First-principles data

With r2SCAN, we obtain for Co at the Ti position (Co_Ti) in tetragonal perovskite BaTiO3 (remark: the perfect host is probably unstable at 0 K) a number of unpaired electrons in the +3 charge state of 4, a number of unpaired electrons in the +2 charge state of 3, a number of unpaired electrons in the -1 charge state of 4, a number of unpaired electrons in the -2 charge state of 3, a number of unpaired electrons in the -3 charge state of 2 and a Co site-projected magnetic moment inside the PAW augmentation sphere, defect charge +3 of 2.42 Bohr magnetons.
With HSE06 on r2SCAN geometries, we obtain for an H atom (neighbours Zn at 1.67 Å (which has 5 O), Ga at 1.80 Å (4 O), Zn at 2.19 Å (4 O); nearest O at 2.35 and 2.50 Å) at interstitial H (charge -1; as H on metal; nearest metals Zn at 1.7 Å, Ga at 1.8 Å, Zn at 2.2 Å, Ga at 2.9 Å and Ga at 3.1 Å) in reduced-density amorphous InGaZnO4 (ρ = 5.53 g cm⁻³) (remark: such values missed their lab check, which had only other elements; a learned potential made the glass; usually not the lowest form at this charge) a NQCC C_Q for ²H of 0.077 MHz and a quadrupole asymmetry parameter η of 0.19.
Calculations on MoO2Cl2 adsorbed on a full inhibitor layer of hexamethyldisilazane (bound by SiMe3(NHSiMe3) + H* → SiC3H9* + SiC3H11N; 2.7 per nm²), less one molecule per cell, on amorphous Al2O3 surface bearing 7.2 OH groups per nm² (1.11 nm² cell) with transition-state theory on HSE06-D3(BJ)//r2SCAN+rVV10 (remark: not checked against measurements; one patch of a glass that a learned potential made; the slab has a lower form; with estimated vibrations) yield an Arrhenius activation energy E_a,des for desorption of the intact molecule, T = 400 °C of 1.25 eV, a common logarithm of k_des in s⁻¹ for the molecularly adsorbed species leaving intact at 250 °C of 5.7, a common logarithm of k_des in s⁻¹ for the molecularly adsorbed species leaving intact at 400 °C of 8.4 and a common logarithm of k_des in s⁻¹ for the molecularly adsorbed species leaving intact at 550 °C of 10.1.
With HSE06 on r2SCAN+rVV10 geometries, we obtain for polar o-ZrO2 with 12.5% of the cations replaced by Ti ((111) film at 0% biaxial strain, one quasi-random Zr28Ti4O64 cell) (remark: not checked against measurements) a calculated energy band gap (counting any defect levels) of 4.61 eV.
Calculations on an O atom (bonded to 1 In and 2 Ga; to 1 In and 3 Ga without the defect; 2.55 Å from the defect) at an O vacancy holding two H (charge 0; as two H on metals; the missing O was bonded to 3 Ga; nearest metals Ga at 1.8 Å, Ga at 2.0 Å, Ga at 2.4 Å, Ga at 2.8 Å and Zn at 3.2 Å) in amorphous In-Ga-Zn-O (In:Ga:Zn = 1:4:1) with HSE06 on r2SCAN geometries (remark: such values missed their lab check; a learned potential made the glass) yield an electric quadrupole coupling constant C_Q of the O-17 nucleus of 3.95 MHz.
Calculations on Si-doped t-ZrO2 (P42/nmc, 6.25% Si on cation sites) (clamped to the polar phase's (001) plane at 0% biaxial strain, in its own lowest orientation, one quasi-random Zr30Si2O64 cell) with PBEsol (remark: the same calculation in r2SCAN+rVV10 missed its lab check; the tetragonal cell is distorted, and is tetragonal only on average) yield an energy difference with respect to the film in the monoclinic phase of -9.0 meV per formula unit.
Calculations on gaseous CrO2Cl2⁻ (doublet, anion of: dichlorodioxochromium) with ωB97X-D3(BJ) yield a q_Hirshfeld(Cr) of 0.53 e, a per-atom O Hirshfeld charge of -0.40 e, a per-atom Cl Hirshfeld charge of -0.36 e, a Hirshfeld spin density on Cr of 1.01, a Hirshfeld spin on each O of -0.05 and a Hirshfeld spin on each Cl of 0.04.
Calculations on HfO2 (polar orthorhombic, Pca2_1) co-doped with La on 6.25% and Ce on 3.12% of cation sites, with charge-compensating vacancies on 1.56% of the O sublattice (stress-free, one quasi-random Hf29La2CeO63 cell) with r2SCAN+rVV10 yield a mean Z* of La of 4.29 e, a mean Z* of Hf of 5.20 e, a mean Z* of Ce of 5.40 e and a mean Z* of O of -2.62 e.
With HSE06, we obtain for a vacancy of Ge next to interstitial H in rutile GeO2 (P42/mnm) (charge -2, spin 1/2, about Cs symmetry, nucleus: O with 3 Ge at 1.87 to 1.91 Å, 2.66 Å from the atom with the most spin, mean of 2 alike) a principal component of A(¹⁷O) with the smallest absolute value of -0.14 MHz, a ¹⁷O A-tensor eigenvalue of intermediate magnitude of -0.41 MHz, a ¹⁷O A-tensor eigenvalue of largest magnitude of -11.6 MHz and a core-polarisation term of the isotropic ¹⁷O HFCC of 2.72 MHz.
With r2SCAN + Landauer transport, we obtain for the Σ19 (331)[1-10] symmetric tilt grain boundary in rock-salt HfN (remark: this method missed its lab check on pure metals' clean boundaries; may not be converged) a RA of 1.24 fΩ m², a mean electron reflectance of 59.0 % and a ballistic Landauer conductance per unit area of 0.4754 ×10¹⁵ S/m².
With PBEsol + Boltzmann transport with a constant mean free path, we obtain for IrIn2 (Fddd, orthorhombic) (r2SCAN structure, axes a < b < c) (remark: not checked against measurements) an orbital magnetoresistance with the field perpendicular to the current (three-axis average, field × mean free path = 100 T nm) of 3.6 %, an orbital magnetoresistance with the field perpendicular to the current (three-axis average, field × mean free path = 1000 T nm) of 79 %, a longitudinal orbital magnetoresistance Δρ/ρ at Bℓ = 100 T nm, averaged over three axes of 1.9 % and a longitudinal orbital magnetoresistance Δρ/ρ at Bℓ = 1000 T nm, averaged over three axes of 32 %.
With detailed balance with unit sticking on r2SCAN+rVV10//rev-vdW-DF2, we obtain for N₂H₄ on Ir(211) (remark: the same calculation in rev-vdW-DF2 missed its lab check on binding energies) a desorption rate constant at 200 °C, log10(k/s⁻¹) of -6.9, a desorption rate constant at 300 °C, log10(k/s⁻¹) of -2.8 and a desorption rate constant at 400 °C, log10(k/s⁻¹) of 0.1.
Calculations on the second transition state in the aqueous cleavage of the Si-O bond of Si(OH)3-OC2H5 (a cluster model of deposited SiO2) by F⁻ (3 further explicit waters, etchant at 1 mol/L, associative path; at this point: Si-O breaks and 2 H transfers) with ωB97M-V/SMD//B3LYP-D4 yield a Wiberg bond index of the Si–O bond to the leaving group of 0.25, an IAO charge on the central Si atom of 1.93 e and an IAO partial charge of the leaving oxygen atom of -0.63 e.
Calculations on S in place of one Rh atom 4.0 Å below the Rh(110) surface with rev-vdW-DF2 (remark: this method missed its lab check on pure metals) yield an E_sub (S from H2S(g) − H2(g), Rh to Rh(s)) of 0.79 eV and an energy change on moving the impurity to this site from an equivalent site 5.2 Å below the surface of -0.03 eV.
With r2SCAN, we obtain for an O atom (bonded to 2 In and 2 Zn; 3.27 Å from the defect) at interstitial H (charge -1; as H on metal; nearest metals In at 1.7 Å, In at 2.2 Å, Zn at 2.3 Å, Zn at 3.4 Å and In at 3.5 Å) in amorphous In-Ga-Zn-O (In:Ga:Zn = 10:1:1) (remark: not checked against measurements; a learned potential made the glass; usually not the lowest form at this charge; includes a lasting rearrangement of the glass; without the cell's charged background, about 0.2 eV higher per unit of positive charge; with the core hole its sign may differ) an initial-state O 1s core-level shift (CLS) from the mean O binding energy in the defect-free film of 0.34 eV and a change in the atom's initial-state O 1s binding energy on introducing the defect of 0.16 eV.
With optB88-vdW//r2SCAN+rVV10, we obtain for the reaction HfCl4 → HfCl3* + Cl* on bare C54-TiSi2(001) (1.57 nm² cell) (remark: not checked against measurements; other bonds change too; the product is barely a minimum; the slab has a lower form) an E(adsorbed products) − E(separated reactants) of -3.22 eV.
With harmonic transition-state theory on rev-vdW-DF2, we obtain for the bond scission of adsorbed Al(CH3)3Cl that gives Al(CH3)2Cl* and CH3* on the Al-terminated (110) surface of Al3Ti (remark: this method missed its lab check on barriers) a log10 of the rate constant of the forward reaction in s⁻¹ at 200 °C of 8.6, a log10 of the rate constant of the forward reaction in s⁻¹ at 300 °C of 9.1 and a log10 of the rate constant of the forward reaction in s⁻¹ at 400 °C of 9.5.
Calculations on the CH3CCH2 adsorbate on the Ni/Si-terminated NiSi(111) slab with a pre-existing Si adlayer of 13.0 atoms nm⁻² (1.16 nm² cell) with r2SCAN+rVV10//rev-vdW-DF2 (remark: the same calculation in rev-vdW-DF2 missed its lab check on clean surfaces) yield an energy of formation from CH4(g) and H2(g) of 1.78 eV and a ΔΔE_ads vs. clean surface (positive = weaker binding) of 0.33 eV.
Calculations on interstitial hydrogen in amorphous indium gallium zinc oxide (In:Ga:Zn = 3:1:2) (168-atom sample no. 2) with HISS (remark: a learned potential made the glass; not checked against measurements) yield a position of the (+1/-1) defect level below the bottom of the conduction band (energetically most favourable site for each charge, hydride centres only at -1) of -0.55 eV and an energy of the conduction band minimum relative to the (+1/-1) transition level, between each charge state's most favourable site of -0.53 eV.
With B3LYP-D4/C-PCM, we obtain for the third transition state in the aqueous cleavage of the B-N bond of B(OH)2-NHB(NH2)2 (a cluster model of boron nitride) by H3PO4 (3 further explicit waters, etchant at 1 mol/L, associative path; at this point: B-N breaks) a B(central)–N(leaving) bond length of 2.004 Å and a magnitude of the imaginary vibrational frequency of 254 cm^-1.
Calculations on an O atom (bonded to 3 In and 1 Ga; 2.61 Å from the defect) at interstitial H (charge -1; as H on metal; nearest metals In at 1.8 Å, In at 1.9 Å, Ga at 2.8 Å, In at 3.4 Å and Ga at 3.5 Å) in amorphous In-Ga-Zn oxide (In:Ga:Zn = 2:1:1) with r2SCAN (remark: such values missed their lab check; a learned potential made the glass; usually not the lowest form at this charge; the sign means little, as η is near 1) yield an electric quadrupole coupling constant C_Q of the O-17 nucleus of 1.69 MHz and a quadrupole asymmetry parameter η of 0.91.
Calculations on F occupying the oxygen site in amorphous 1:3:6 In-Ga-Zn oxide (at an O site originally bonded to Zn at 1.97 Å, Zn at 1.97 Å, Zn at 1.98 Å, Zn at 2.07 Å) with HISS (remark: a learned potential made the glass; not checked against measurements; one site in one model) yield an O-vacancy filling reaction energy vs. ½F2 (q_empty = 0, q_filled = +1, E_F at CBM, favorable below zero) of -4.51 eV and an O-vacancy filling reaction energy vs. ½F2 (q_empty = +2, q_filled = +1, E_F at CBM, favorable below zero) of -5.57 eV.
With LAK with a full core hole on r2SCAN geometries, we obtain for an O atom (neighbours Ga at 1.87 Å (which has 4 O), Zn at 2.06 Å (4 O), In at 2.16 Å (6 O), In at 2.26 Å (5 O)) in amorphous In-Ga-Zn-O (In:Ga:Zn = 5:1:6) (defect-free, quenched sample 2, 1 eV broadening, energy scale calibrated to ZnO's measured peak) (remark: such values missed their lab check; a learned potential made the glass) a leading-edge position of the O K-edge XAS at σ_abs = 0.25 Mb of 532.06 eV, an absorption-weighted mean photon energy ⟨E⟩ at the O K edge from 528 to 548 eV of 538.75 eV, an E_peak (O K-edge XAS, peak 1 of 2) of 534.5 eV and an E_peak (O K-edge XAS, 2nd of 2 peaks) of 538.7 eV.
Calculations on Ga at the Hf position (Ga_Hf) in ordered Hf0.5Zr0.5O2 (Pc, monoclinic) (net spin 2 μB at charge +1 and 1 μB at charge 0, in a metastable form at charge +1) with HSE06 (remark: the same atoms are lower as another defect; the host itself traps this carrier about as well) yield an ε(+1/0) − E_v of 0.47 eV and an E_c − ε(+1/0) of 5.15 eV.
Calculations on CH3I adsorbed on Si-terminated hexagonal MoSi2(10-11) with optB88-vdW//rev-vdW-DF2 (remark: the same calculation in rev-vdW-DF2 missed its lab check on binding energies) yield a free energy of adsorption with harmonic vibrational contributions at 200 °C and 10 Pa of 0.54 eV, a free energy of adsorption with harmonic vibrational contributions at 300 °C and 10 Pa of 0.76 eV and a free energy of adsorption with harmonic vibrational contributions at 400 °C and 10 Pa of 0.97 eV.
Calculations on the etch step (*C)3Si(OH) + HF(g) + H2O(g) → (*C)2SiF(OH) + *CH + H2O(g) (HF breaking the Si-C back bond, with H2O as the proton's relay) on OH-terminated 4H-SiC(0001) (one OH per surface Si atom) (0.98 nm² cell) with r2SCAN+rVV10 (remark: not checked against measurements; a better way to the gas may need less; on the hexagonally stacked one of this polytype's two terraces) yield a desorption energy E_des of the volatile product of 0.47 eV.
With r2SCAN, we obtain for an In atom (neighbours O at 2.08, 2.12, 2.14, 2.17 and 2.18 Å; nearest metal Zn at 3.05 Å; 5.16 Å from the defect) at an O vacancy (charge +1; the missing O was bonded to 3 Zn; nearest metals Zn at 1.7 Å, Zn at 1.8 Å, Zn at 2.1 Å, Zn at 2.9 Å and Zn at 3.2 Å) in amorphous InZnO_x (In/Zn = 1/2) (remark: not checked against measurements; a learned potential made the glass; it may ionize in a larger cell; this method's Ga and In couplings were 30 to 70% too small in two measured radicals; the isotropic part lacks core polarization; this form is never the stable one in HSE06) an isotropic hyperfine parameter a for In-115 of 99.0 MHz, a smallest-magnitude principal value of the ¹¹⁵In hyperfine tensor of 95.0 MHz, a ¹¹⁵In HFCC (intermediate-magnitude principal component) of 96.0 MHz and a ¹¹⁵In A-tensor principal value (largest by absolute value) of 106 MHz.
With r2SCAN+rVV10, we obtain for the reaction N-AlMe2* + NH3 + NH3 → N-AlMe(NH2)* + CH4 + NH3 (co-reactant's ligand exchange; following N-H* + AlMe3 → N-AlMe2* + CH4; the grafted Al is bonded to one N and two NH2 of the surface) on β-Si3N4(0001) surface with 6.0 NH2/nm² and 6.0 NH/nm² (1.50 nm² cell) a lower-bound estimate of the transition structure's imaginary frequency of 1049 cm^-1.
With r2SCAN, we obtain for polar orthorhombic (Pca21) HfO2 with Sr on 6.25% of the cation sites and compensating vacancies on 3.12% of the O sites ((001) film at +2% biaxial strain, one quasi-random Hf30Sr2O62 cell) (remark: not checked against measurements) an a lattice parameter of 5.379 Å, a cell parameter b of 5.136 Å and a c-axis length of 5.056 Å.
With PBEsol, we obtain for RP-phase Sr3Ti2O7 ((001) film clamped to the lattice of SrMoO3, space group Cmc21) (remark: not checked against measurements; functionals give different space groups) a calculated energy band gap of 2.04 eV.
With ωB97M-V//ωB97X-D3(BJ), we obtain for an intermediate of the gas-phase insertion MoO2I2 + SiF2 → MoO2(SiF2I)I (singlet, with both the old and the new bonds) (remark: not checked against measurements) an enthalpy relative to the separated reactants at 298 K of -65.3 kJ/mol.
Calculations on the CsCl-type RuAl(110) / about 10 Å of melt-quenched W2C / CsCl-type RuAl(110) junction (the lowest in energy of 3 small samples, listed from the bottom up, close-packed rows parallel) with PBEsol (remark: the same calculation in r2SCAN missed its lab check; a learned potential made the glass) yield a rigid-separation work at the weakest cleavage plane of 4.71 J m-2, a W_sep (relaxed) at the weakest rigid cut of 4.53 J m-2, a rigid work of separation (between the lower RuAl and the W2C) of 5.79 J/m² and a rigid work of separation (between the W2C and the upper RuAl) of 5.60 J/m².